First-principles data

| Crystal | Space group | Case | Theory | Remark | Result | expt. |
|---|---|---|---|---|---|---|
| W3MoSe4Te4 | Cm | - | optB88-vdW | - | calculated bandgap 0.9 eV | - |
| Co5Pt4Ni | Pmmm, #47 | - | MACE-MPA-0 (machine-learned potential) | - | heat of formation -0.1 eV atom⁻¹ | - |
| MnFeCo3Ni3 | Cccm, #66 | -2% equibiaxial strain in (001) | MEAM (force field) | - | volume 11 Å3/atom | - |
| ordered Cd0.2Zn0.8Se | I-4m2, #119 | - | r2SCAN | - | hole eff. mass (directional harmonic avg.) 0.287 m_0 | - |
| SnPbGe3Si | Cc, #9 | - | r2SCAN | - | volume 27 Å3/atom | - |
| TiMoNiSi3 | Amm2, #38 | - | r2SCAN | - | electronic density of states near the Fermi level (within about 0.2 eV) 0.648 states/eV per atom | - |
| ZnO | - | (10-10)-plane biaxial strain: +2.4%, cell clamped out of plane | HSE06 | - | calculated bandgap 2.3 eV | unstrained ZnO (P63mc): band gap = 3.3 eV (298 K) |
| BaPdO3 | P63mc, #186 | in the CaPdO3 lattice | r2SCAN | doubtful | hole eff. mass (directional harmonic avg.) 3.349 m_0 | - |
| ordered Fe5Al0.5Ga2.5 | Immm, #71 | - | LDA | - | electronic density of states near the Fermi level (within about 0.4 eV) 0.968 states/eV per atom; degree of spin polarisation around EF -56.93 %; highest spin moment of any atom 1.975 μB | - |
| FeBi2O6 | Pnnm | - | PBEsol+DMFT | - | max. long-lived d moment (PM state) 2.619 μB; maximum instantaneous local moment of a d shell 2.947 μB | - |
| LuGe3 | Cmcm, #63 | - | PET-MAD-S 1.6 (machine-learned potential) | - | lowest q = 0 optical phonon frequency ν_opt (minus sign if imaginary) 23.60 cm^-1 | - |
| Ga3TiSn2N2 | P3m1, #156 | - | r2SCAN | - | ρ_calc 5.329 g cm⁻³; mean nearest-neighbour (NN) spacing 2.514 Å; unit-cell edge length a 3.172 Å; c 18.69 Å; Ga-site bond length averaged over the 3 nearest neighbours 2.717 Å | - |
| Ti4MnCu | P4/mmm, #123 | - | HSE06 | - | electronic density of states near the Fermi level (within about 0.2 eV) 0.547 states/eV per atom | - |
| BaMnOsO6 | P312 | -4.5% biaxial strain in the (0001) plane | SevenNet-0 (machine-learned potential) | - | volume 15 Å3/atom | - |
| Nb4CrFeB4 | P4/m, #83 | - | LDA | - | heat of formation -0.7 eV atom⁻¹ | - |
| MgAl2O4 | R3m, #160 | -3.6% [11-20] uniaxial strain, lateral dimensions fixed | HSE06 | - | average electron effective mass 0.44 m_0 | - |